With HSE06 on r2SCAN geometries, we obtain for an In atom (neighbours O at 2.12, 2.15, 2.24 and 2.44 Å; nearest metal Ga at 2.96 Å; 2.63 Å from the defect) with the most spin in its sphere at an O vacancy holding one H (charge 0; as H on metal; the missing O was bonded to 1 Ga and 2 Zn; nearest metals Ga at 1.7 Å, Zn at 2.1 Å, In at 2.6 Å, Zn at 3.0 Å and Zn at 3.4 Å) in amorphous form of InGaZnO4 (remark: a learned potential made the glass; this form is never the stable one in HSE06) a net s spin on the atom (in its PAW sphere) of 0.273 electrons, a net p spin on the atom (in its PAW sphere) of 0.068 electrons and a net d spin on the atom (in its PAW sphere) of 0.000 electrons.